Simulation summary

(110)-oriented tetragonal Ir4CoAl5 surface (space group #123), 4.2 Å film by HSE06 hybrid DFT (remark: doubtful: it includes the strain energy of another functional's geometry) -> surface energy per unit area 2.34 J/m2
monoclinic Lu2Si2O7 (space group #14), neutral O vacancy (VO) (site 3 of 4), 44-atom cell, from the pure elements by DFT (PBEsol) -> formation energy E_f 6.00 eV
trigonal Na3Ba3SbBi2 (space group #157), Lu substitutional on Ba (LuBa), 1 in 9 by DFT (PBEsol) (remark: doubtful) -> net magnetic moment of the simulation cell (spin only) 0.500 Bohr magnetons, largest local spin magnetic moment μ_spin 0.068 Bohr magnetons
(110)-oriented tetragonal ZnSnBi2 surface (space group #122), 6.9 Å film by HSE06 hybrid DFT (remark: doubtful) -> conduction band minimum below the vacuum level 4.26 eV
hexagonal Hf2PdP2 (space group #194) by DFT (PBEsol) -> c33 206.2 GPa, c44 93.75 GPa, Hill-averaged Poisson ratio 0.333, polycrystalline longitudinal elastic wave velocity vl 4.949 km/s, vt (polycrystal) 2.480 km/s, ΘD (elastic) 324.8 K
trigonal Sr2PtIn6 (space group #164) by DFT (PBEsol) -> mean atomic volume 25.4 Å³ per atom
rhombohedral Co3CuS8 (space group #148), Te substitutional on S (TeS) (next to 3 Co and 1 S), 1 in 16 by PBEsol+DMFT -> max. long-lived d moment (PM state) 0.639 Bohr magnetons, maximum short-time (τ = 0) d-shell moment 1.485 Bohr magnetons
(110)-oriented tetragonal AuCuIn surface (space group #107), 9.6 Å film by optB88-vdW -> surface energy per unit area 0.75 J/m2
(100)-oriented monoclinic Ta5Co surface (space group #12), 19.2 Å film by HSE06 hybrid DFT -> electron work function 4.04 eV
(010)-oriented orthorhombic Ga3N2P surface (space group #36), 8.8 Å film by PBEsol+D3 -> calculated direct gap Eg,dir 1.681 eV
monoclinic Pb5ZnS5Te (space group #8), Cl substitutional on S (ClS) (site 1 of 5), 1 in 10 by r2SCAN meta-GGA -> calculated max. energy gap near EF 0.958 eV, calculated occupied-unoccupied gap 0.000 eV
(110)-oriented tetragonal Co5Ga4Ge surface (space group #123), 8.0 Å film by r2SCAN meta-GGA (remark: doubtful) -> density of electronic states g(E) within roughly 0.2 eV on either side of the Fermi level 0.417 states/eV per atom, spin polarization near the Fermi level 4.73 %, largest local spin magnetic moment μ_spin 1.481 Bohr magnetons